Simulation summary

DFT-r2SCAN predicts that Tl2PbZrS4 in C2/c has a hole mass in the heaviest direction of 0.65 mₑ, a holes' distance to the next band at their edge of 0.94 eV, an electrons' least distance to the next band, among the states near their edge of 0.47 eV, a holes' least distance to the next band, among the states near their edge of 0.68 eV and a mean mass of the heavier carrier of 0.41 mₑ.
r2SCAN+rVV10 gives rhombohedral chromium sesquisulfide in No. 148 a hole mass in the heaviest direction of 1.10 mₑ, a holes' distance to the next band at their edge of 0.09 eV, an electrons' least distance to the next band, among the states near their edge of 0.00 eV and a holes' least distance to the next band, among the states near their edge of 0.03 eV.
r2SCAN+rVV10 predicts that RbAuTe in No. 51 has a hole mass in the heaviest direction of 0.76 mₑ, a density-of-states mass of the holes of 0.75 mₑ, a holes' distance to the next band at their edge of 0.60 eV and a holes' least distance to the next band, among the states near their edge of 0.31 eV.
DFT-r2SCAN gives thallium bismuth sulfide (TlBiS₂) in No. 160 a hole mass in the heaviest direction of 0.32 mₑ, a density-of-states mass of the holes of 0.28 mₑ, a holes' distance to the next band at their edge of 1.62 eV, a holes' least distance to the next band, among the states near their edge of 1.51 eV and a greatest mass of either carrier in any direction of 0.32 mₑ.
DFT-r2SCAN gives Li3MnCuAs2 in P63mc (remark: or more) a hole mass in the heaviest direction of 50 mₑ.
r2SCAN+rVV10 predicts that monoclinic indium monoselenide has a hole mass in the heaviest direction of 1.14 mₑ, a holes' distance to the next band at their edge of 1.24 eV, an electrons' least distance to the next band, among the states near their edge of 1.17 eV, a holes' least distance to the next band, among the states near their edge of 0.88 eV, a distance from the electrons' edge to the other spin's of 0.00 eV and a distance from the holes' edge to the other spin's of 0.00 eV. Experiment gives InSe (hexagonal) a hole mass of 0.5 m_e (in the basal plane).
DFT-r2SCAN predicts that Li₂Ge₄O₉ in No. 29 has a hole mass in the heaviest direction of 9.04 mₑ, a holes' distance to the next band at their edge of 0.08 eV, an electrons' least distance to the next band, among the states near their edge of 0.57 eV, a holes' least distance to the next band, among the states near their edge of 0.00 eV, a distance from the electrons' edge to the other spin's of 0.00 eV and a distance from the holes' edge to the other spin's of 0.00 eV.
r2SCAN+rVV10 predicts that Ba2ZnTeO6 in Fm-3m has a hole mass in the heaviest direction of 2.17 mₑ, a holes' distance to the next band at their edge of 0.00 eV, a least vertical distance from the electrons' band to the next, near its edge of 4.05 eV, a holes' least distance to the next band, among the states near their edge of 0.00 eV, a distance from the electrons' edge to the other spin's of 0.00 eV and a distance from the holes' edge to the other spin's of 0.00 eV.
r2SCAN+rVV10 predicts that Tl₄Ba₃S₅ in No. 164 has a hole mass in the heaviest direction of 8.61 mₑ, a holes' distance to the next band at their edge of 1.26 eV, an electrons' least distance to the next band, among the states near their edge of 0.09 eV, a holes' least distance to the next band, among the states near their edge of 0.98 eV and a mean mass of the heavier carrier of 0.86 mₑ.
DFT-r2SCAN gives Zn2HfTiN4 in I-4 a hole mass in the heaviest direction of 1.70 mₑ, a holes' distance to the next band at their edge of 0.48 eV, an electrons' least distance to the next band, among the states near their edge of 0.83 eV, a holes' least distance to the next band, among the states near their edge of 0.17 eV, a mean mass of the heavier carrier of 1.34 mₑ and a ratio of the heavier carrier's mean mass to the lighter one's of 1.76.
r2SCAN+rVV10 predicts that cesium bismuth bromide perovskite has a hole mass in the heaviest direction of 2.41 mₑ, a holes' distance to the next band at their edge of 0.72 eV, an electrons' least distance to the next band, among the states near their edge of 0.46 eV, a holes' least distance to the next band, among the states near their edge of 0.52 eV, a mean mass of the heavier carrier of 1.25 mₑ and a ratio of the heavier carrier's mean mass to the lighter one's of 3.01.
DFT-r2SCAN predicts that K2Mn2AsP in P4mm (remark: or more) has a hole mass in the heaviest direction of 50 mₑ.
r2SCAN+rVV10 predicts that SrZn₂As₂ in No. 164 has a hole mass in the heaviest direction of 0.62 mₑ, a holes' distance to the next band at their edge of 0.00 eV, an electrons' least distance to the next band, among the states near their edge of 0.57 eV, a holes' least distance to the next band, among the states near their edge of 0.00 eV and a mean mass of the heavier carrier of 0.33 mₑ.
r2SCAN+rVV10 gives AlGe₂Se in No. 164 (remark: or more) a hole mass in the heaviest direction of 50 mₑ.
r2SCAN+rVV10 predicts that KCdPS₄ in No. 82 has a hole mass in the heaviest direction of 1.05 mₑ, a holes' distance to the next band at their edge of 0.40 eV, a least vertical distance from the electrons' band to the next, near its edge of 1.11 eV and a holes' least distance to the next band, among the states near their edge of 0.34 eV.
r2SCAN+rVV10 gives Tl₂CaO₂ in No. 166 a hole mass in the heaviest direction of 1.12 mₑ, a holes' distance to the next band at their edge of 1.23 eV, an electrons' least distance to the next band, among the states near their edge of 0.50 eV, a holes' least distance to the next band, among the states near their edge of 0.88 eV, a distance from the electrons' edge to the other spin's of 0.00 eV and a distance from the holes' edge to the other spin's of 0.00 eV.
DFT-r2SCAN predicts that BaFe₂Se₄ in No. 87 has a hole mass in the heaviest direction of 3.90 mₑ, a holes' distance to the next band at their edge of 0.52 eV, an electrons' least distance to the next band, among the states near their edge of 0.06 eV and a holes' least distance to the next band, among the states near their edge of 0.23 eV.